Crystal & Symmetry & Functional & Mean free-carrier plasma frequency ωpl [eV] \\
\hline
monoclinic Co2Ge3 & C2/c, monoclinic & r2SCAN, from the Fermi surface & 1.66 \\
orthorhombic TiGe & Pnma, orthorhombic & r2SCAN, from the Fermi surface & 2.02 \\
ScZrBi & I4/mmm & r2SCAN, from the Fermi surface & 3.31 \\
cubic CaAg2In & Fm-3m, cubic & r2SCAN, from the Fermi surface & 6.42 \\
tetragonal TiV3 & P4/nmm, tetragonal & r2SCAN, from the Fermi surface & 3.52 \\
monoclinic Mg2PtSi2 & C2/m, monoclinic & r2SCAN, from the Fermi surface & 4.49 \\
Au5ZnGa & Cmcm & r2SCAN, from the Fermi surface & 6.47 \\
tetragonal CaNb2Ru3 & P4/mmm, tetragonal & r2SCAN, from the Fermi surface & 2.34 \\
monoclinic NbPd2Te3 & P2_1/m, monoclinic & r2SCAN+rVV10, from the Fermi surface & 2.26 \\
tetragonal Zr2Ni2In & P4/mbm, tetragonal & r2SCAN, from the Fermi surface & 3.47 \\
tetragonal NaAg8Al4 & I4/mmm, tetragonal & r2SCAN, from the Fermi surface & 5.15 \\
KCo2As2 & I4/mmm & r2SCAN+rVV10, from the Fermi surface & 3.19 \\
Ba4SI3 & R-3m & r2SCAN, from the Fermi surface & 3.06 \\
trigonal Li3AuTl2 & P3m1, trigonal & r2SCAN, from the Fermi surface & 6.14 \\
hexagonal YRh2Si & P6_3/mmc, hexagonal & r2SCAN, from the Fermi surface & 3.11 \\
Zr4CN & Imma & r2SCAN, from the Fermi surface & 3.19 \\
tetragonal NiBe2 & I4/mmm, tetragonal & r2SCAN, from the Fermi surface & 6.62 \\
rhombohedral InSb2Te4 & R-3m, rhombohedral & r2SCAN+rVV10, from the Fermi surface & 2.86 \\
Ti2Al3 & P4/m & r2SCAN, from the Fermi surface & 3.30 \\
tetragonal La2Rh2Sn & P4/mbm, tetragonal & r2SCAN, from the Fermi surface & 3.46 \\
rhombohedral Lu2AsTe & R-3m, rhombohedral & r2SCAN, from the Fermi surface & 4.16 \\
Ti3Re & Fm-3m & r2SCAN, from the Fermi surface & 6.10 \\
orthorhombic Ni2RhS4 & Imma, orthorhombic & r2SCAN+rVV10, from the Fermi surface & 2.64 \\
Ti4Ni3Ga & R-3m & r2SCAN, from the Fermi surface & 2.31 \\
Sc4Ru3Ga & R-3m & r2SCAN+rVV10, from the Fermi surface & 3.89 \\
orthorhombic ZrTi2N & Cmmm, orthorhombic & r2SCAN, from the Fermi surface & 3.55 \\
monoclinic Sc5As2Se4 & C2/m, monoclinic & r2SCAN+rVV10, from the Fermi surface & 2.93 \\
Li5PdZn & R3m & r2SCAN, from the Fermi surface & 5.69 \\
cubic TaRu3 & Pm-3m, cubic & r2SCAN, from the Fermi surface & 7.90 \\
rhombohedral Rh3Pb2S2 & R-3m, rhombohedral & r2SCAN+rVV10, from the Fermi surface & 2.83 \\
Zr4GeSb7 & Pm & r2SCAN, from the Fermi surface & 2.52 \\
CuIn2Se4 & I-4 & r2SCAN+rVV10, from the Fermi surface & 2.57 \\